DFT results

At the HSE06-D3(BJ)//r2SCAN+rVV10 level, the reaction In-O-H* + SiCl4 → In-O-SiCl3* + HCl (next cycle's ligand exchange; following O-H* + InMe3 → O-InMe2* + CH4 and then O-InMe2* + H2O → O-InMe(OH)* + CH4 and then O-InMe(OH)* + H2O → O-In(OH)2* + CH4; the grafted In is bonded to one O and one OH of the surface) on α-cristobalite SiO2(101) with 4.9 single silanols per nm² (1.63 nm² cell) (remark: the starting surface has a lower form) shows a calculated band gap of the thin slab before the reaction step (surface states included) of 6.17 eV, a slab HOMO energy vs. vacuum before reaction of -8.52 eV and an E_LUMO of the slab vs. vacuum (before the step) of -2.35 eV.